Computed values

Q: What does r²SCAN with HSE06 band edges give for a Co_Ti center in tetragonal NaNdTiO4 (space group P4/nmm) (remark: further charges may be stable; The perfect crystal gains by a distortion that a defect or a carrier set off in another calculation, so it is probably unstable at 0 K, and these numbers are for the undistorted form; 4f levels left out)?
A: The transition level above valence band (-1/-2) is 3.66 eV and the transition level below conduction band (-1/-2) is 0.62 eV.

Task: estimate the DD-RSH-CAM result for a V_O center in pyrochlore In2Ge2O7 (at (0.42, 0.12, 0.12), Wyckoff 48f) (remark: further charges may be stable).
Answer: transition level above valence band (+2/+1) 4.12 eV, transition level below conduction band (+2/+1) 0.03 eV, transition level above valence band (+1/0) 4.15 eV and transition level below conduction band (+1/0) 0.00 eV

Task: estimate the DD-RSH-CAM result for a Co_Zn center in triclinic ZnTaO3F (space group P-1) (remark: further charges may be stable).
Answer: transition level above valence band (+3/+1) 0.61 eV, transition level below conduction band (+3/+1) 7.31 eV, transition level above valence band (+1/0) 2.88 eV, transition level below conduction band (+1/0) 5.03 eV, transition level above valence band (0/-1) 7.38 eV and transition level below conduction band (0/-1) 0.53 eV

Task: estimate the r²SCAN+rVV10 with HSE06 band edges result for a Mn_La center in monoclinic La4N2Se3 (space group C2/c) (at (0.16, 0.42, 0.57), Wyckoff 8f) (remark: further charges may be stable).
Answer: transition level above valence band (0/-1) 1.11 eV and transition level below conduction band (0/-1) 1.28 eV

Task: estimate the DD-RSH-CAM result for a Mg_Ga center in ZB GaAs.
Answer: transition level above valence band (0/-1) 0.03 eV and transition level below conduction band (0/-1) 1.50 eV
In experiments on GaAs (F-43m), the defect level above the valence band is 29 meV (for Mg, acceptor, Ga site) and the defect level above the valence band is 28.4 meV, or 0.0284 eV (for Mg, acceptor on Ga site).

Q: What does r²SCAN with HSE06 band edges give for a V_Cu center in monoclinic Cu2MgSiTeSe3 (space group Cm)?
A: The transition level above valence band (0/-1) is 0.08 eV and the transition level below conduction band (0/-1) is 1.70 eV.

Task: estimate the DFT-HSE06 result for a Be_B center in rhombohedral Sr6CaZr(BO3)6 (space group R-3).
Answer: transition level above valence band (+1/-1) 1.50 eV and transition level below conduction band (+1/-1) 4.58 eV

Task: estimate the DFT-HSE06 result for a V_Te center in monoclinic AgInTeSe (space group Cc) (remark: further charges may be stable).
Answer: transition level above valence band (+2/0) 0.25 eV and transition level below conduction band (+2/0) 0.67 eV

Q: What does r²SCAN+rVV10 with HSE06 band edges give for a N_Se center in kesterite AgCuZnSnSe4?
A: The transition level above valence band (0/-1) is 0.03 eV and the transition level below conduction band (0/-1) is 0.76 eV.

Task: estimate the r²SCAN with HSE06 band edges result for a Cl_O center in andalusite (Al2SiO5) (Wyckoff site 4g, x = 0.42, y = 0.64, z = 0).
Answer: transition level above valence band (+1/-1) 4.69 eV and transition level below conduction band (+1/-1) 2.14 eV

Task: estimate the r²SCAN+rVV10 with HSE06 band edges result for B vacancy in h-BN (space group P63/mmc).
Answer: transition level above valence band (-1/-2) 4.25 eV, transition level below conduction band (-1/-2) 1.27 eV, transition level above valence band (-2/-3) 4.27 eV and transition level below conduction band (-2/-3) 1.25 eV

Q: What does r²SCAN with HSE06 band edges give for a F_O center in monoclinic YScO2(O2) (space group Cm) (site 2a: 0.59 0 0.76)?
A: The transition level above valence band (+1/0) is 1.83 eV, the transition level below conduction band (+1/0) is 3.62 eV, the transition level above valence band (0/-1) is 1.98 eV and the transition level below conduction band (0/-1) is 3.47 eV.